Compound	Space group	System	Theory	Remark	Result
near-interface Si vacancy with added H at HfSiO$_4$ on Si(001)	-	3.1 Å into the Si from interface 1, the upper (001) face of Si against HfSiO4	HSE06	one site in one model; includes a wider rearrangement of the stack; the defect moves or rebonds away from this site; its depth differs with its charge; not checked against measurements	binding energy E$_b$ with respect to a free H atom (E$_F$ at the Si VBM, E$_b$ > 0 if bound) 2.14 eV
CdI$_2$-type ZnBr$_2$ on PtSe$_2$ in antiparallel AbC AcB stacking	-	sites lettered from the bottom, anions in capitals, strained to a common lattice	HSE06-D3(BJ) on r2SCAN+rVV10 geometries	not checked against measurements	potential step (top vacuum minus bottom vacuum) 181.9 mV
rutile TiO$_2$ supercell (16 formula units) containing 2 interstitial H plus 1 Zn substituting for Ti	-	lowest arrangement found, stress-free, space group P-1	r2SCAN+rVV10	not checked against measurements; the rutile cell can't hold a distortion that may lower it	fractional contribution of oxygen to the valence band edge 0.97; proportion of the conduction band edge derived from titanium states 0.95; proportion of the conduction band edge derived from oxygen states 0.05
OH-terminated α-Al$_2$O$_3$(0001) with a bridging-OH coverage of 15.3 per nm²	-	reaction Fe(CO)5 → Fe(CO)4* + CO (neutral ligand's displacement), 1.37 nm² cell	transition-state theory on ωB97M-V//r2SCAN+rVV10	not checked against measurements	log10 of the gas-surface reaction rate in s⁻¹ per free site at a reactant gas pressure of 1 Torr and 100 °C -13.3; log10 of the gas-surface reaction rate in s⁻¹ per free site at a reactant gas pressure of 1 Torr and 200 °C -10.1; log10 of the gas-surface reaction rate in s⁻¹ per free site at a reactant gas pressure of 1 Torr and 300 °C -8.0; log10 of the gas-surface reaction rate in s⁻¹ per free site at a reactant gas pressure of 1 Torr and 400 °C -6.5; log10 of the surface reaction rate constant in s⁻¹, starting from the adsorbed state, at 100 °C -9.1; log10 of the surface reaction rate constant in s⁻¹, starting from the adsorbed state, at 200 °C -4.3
adsorbate-free Cu (111) facet	-	Sb atom (bonded to 3 Cu of the surface) of reacted SbI3 (split into Sb (on Cu) and 3 × I (on Cu)), coverage 1.14 per nm²	PBEsol ΔSCF on r2SCAN+rVV10 geometries	its lab check passed, but had no case like this; its calibration, in a metal, may not carry over; other products may be lower	binding energy of the Sb 3d5/2 photoemission line (zero at the Fermi level, calibrated using one measured line) 527.19 eV
the reaction Pt(CH3)2(CO)2* → Pt(CH3)(CO)2* + CH3* on Si-terminated PtSi(011) (axes b < a < c) precovered with 5.7 I per nm²	-	1.58 nm² cell	rev-vdW-DF2	this method missed its lab check on clean surfaces' barriers; the surface itself rearranges; the layer rearranges into a higher form than its reference, and a lower one may exist; it binds differently on the clean surface	ΔΔE_TS (covered − clean, each vs. gas phase) 2.35 eV
intermediate of the gas-phase ligand exchange Ti(N(CH3)2)2Cl2 + BH3 → TiH(N(CH3)2)Cl2 + BH2N(CH3)2	-	singlet, with both the old and the new bonds	PW6B95-D3(BJ)//ωB97X-D3(BJ)	not checked against measurements	H(298 K) − ΣH(free reactants, 298 K) -175.2 kJ mol⁻¹
Si$_2$H$_6$(ads) on (Co,Si)-terminated CoSi(100) with PF$_3$(ads) already present at 4.3 nm⁻²	-	1.17 nm² cell	RPBE//rev-vdW-DF2	the same calculation in rev-vdW-DF2 missed its lab check on clean surfaces	ΔE$_{ads}$ (negative for stable adsorption) 0.03 eV
amorphous In-Ga oxide (In:Ga = 2:1)	-	O atom (bonded to 2 In and 1 Ga; 3.84 Å from the defect) at an O vacancy (charge 0; the missing O was bonded to 2 In and 1 Ga; nearest metals In at 1.7 Å, In at 1.9 Å, Ga at 2.0 Å, In at 3.6 Å and In at 3.8 Å)	r2SCAN	such values missed their lab check; a learned potential made the glass	¹⁷O quadrupolar coupling constant C_Q 4.65 MHz; quadrupolar asymmetry parameter η$_Q$ 0.36
hexagonal wurtzite Al$_{0.67}$Sc$_{0.33}$N(0001) slab between the Ir-terminated (001) surfaces of two IrAl electrodes shorted together	-	8 cation planes thick, ordered alloy with zigzag chains of the rarer cation, CsCl-type IrAl strained to fit the film, abrupt single-domain model, polarized from bottom to top, with one N moved from the film's outermost layer into the electrode at the bottom interface, one per 83 Å², neutral cell, planes counted from the interface that the polarization points away from	r2SCAN+rVV10	not checked against measurements; the electrode is strained by up to 5.7%	average Bader charge of the cations in cation plane 1 2.18 e; average Bader charge of the cations in cation plane 2 2.23 e; average Bader charge of the cations in cation plane 3 2.23 e; average Bader charge of the cations in cation plane 4 2.23 e; average Bader charge of the cations in cation plane 5 2.23 e; average Bader charge of the cations in cation plane 6 2.22 e
monoclinic HfO$_2$	P2$_1$/c	titanium–vacancy defect pair (Ti$_\text{Hf}$–V$_\text{O}$), on the O site with 3 Hf neighbours at a mean 2.08 Å, net spin 0 μB at charge +2 and 1 μB at charge +1	DD-r2SCAN	the host also self-traps holes; such values missed their lab check	classical (Franck-Condon) emission energy for radiative hole capture at charge +1 2.32 eV; vertical absorption energy for exciting a valence band electron to the defect at charge +2 4.49 eV
C$_{96}$H$_{54}$ model of a-C:H at 36 at% H	-	reaction C=C + HBr → C(Br)-CH of one molecule with one C=C bond, at one 1.37 Å bond picked for a low product, with the attacked C bonded to 1 H and 2 C, and the double bond's other C to 3 C at angles of 108° and 127° to the bond, in the product	r2SCAN+rVV10	the glass is a bond-switching model	attacked-C Bader charge -0.04 e; net Bader charge of the other C atom of the double bond -0.02 e; Bader charge on the Br atom of the molecule -0.23 e; net atomic charge of the transferred H from Bader analysis 0.07 e